When the reaction O-[C3H9Si]* + Hf(NEtMe)4 → O-Hf(NEtMe)3* + [C3H9Si]NEtMe (Hf(NEtMe)4 = tetrakis(ethylmethylamido)hafnium) at a full inhibitor layer of (dimethylamino)trimethylsilane (bound by SiMe3(NMe2) + H* → SiC3H9* + C2H7N; 2.8 per nm²) on amorphous SiO2 with 4.1 OH per nm² (1.45 nm² cell, gas at 10 Pa) is calculated with transition-state theory on rev-vdW-DF2//r2SCAN+rVV10 (remark: not checked against measurements; a higher saddle may lie on the way; from a constrained structure, not a true saddle; one patch of a glass that a learned potential made; the slab has a lower form; with estimated vibrations), the log10 k_fwd (k_fwd in s⁻¹, adsorbed reactant) at 250 °C is -18.0.
We ran transition-state theory on rev-vdW-DF2//r2SCAN+rVV10 on the reaction N-H* + HfCp2Cl2 → N-Hf(C5H5)2Cl* + HCl (HfCp2Cl2 = dichlorobis(cyclopentadienyl)hafnium) at a full inhibitor layer of acetic acid (bound by AcOH + NH2* → C2H3O2* + NH3; 4.3 per nm²), less one molecule per cell, on a-Si3N4 with 4.3 NH2/nm² and 4.3 NH/nm² (1.16 nm² supercell, gas pressure 10 Pa) (remark: not checked against measurements; its edge-sharing tetrahedra may be unusually reactive; one patch of a glass that a learned potential made; the slab has a lower form; with estimated vibrations) and found that its log10 k_fwd (k_fwd in s⁻¹, adsorbed reactant) at 250 °C is -17.5.